Simulation summary

In4Bi3SbS4 (space group P1) by r²SCAN+rVV10 => conduction-band effective mass 0.15 m0
AgRb2GaF6 (space group P-3m1) by DFT (LDA) => conduction-band effective mass 0.60 m0
ScVO4 (space group Cmcm) by DFT-r2SCAN => conduction-band effective mass 1.17 m0
Ba4N2FCl (space group R-3m) by DFT-r2SCAN => conduction-band effective mass 0.60 m0
Al4Te3S (space group Cm) by HSE06+D3(BJ) (remark: doubtful) => conduction-band effective mass 0.38 m0
ordered In0.5Ga0.5S0.5Se0.5 (space group Cm) by r²SCAN-L => conduction-band effective mass 0.29 m0
ordered Hg0.25Zn0.75S0.5Se0.5 (space group Pmm2) by DFT (LDA) => conduction-band effective mass 0.08 m0
Ga2Al2N3P (space group Cmm2) by mBEEF => conduction-band effective mass 0.24 m0